HfTaN (P3m1, #156) by DFT-r2SCAN → E_form -1.20 eV per atom
Gd5Sc3O12 (I212121, #24) by DFT-r2SCAN → E_form -3.73 eV per atom